Cu7MgRh6O14 [P-1] | r2SCAN (remark: the magnetic order is undecided) | net magnetization 0.0 μ_B/atom
Ti2SiS5 [P1] | r2SCAN+rVV10 | net magnetization 0.0 μ_B/atom
Ca3Pm3Tl2ON [R3m] | r2SCAN+rVV10 (remark: 4f moments left out) | net magnetization 0.0 μ_B/atom
TiSi3 [Cmcm] | r2SCAN | net magnetization 0.0 μ_B/atom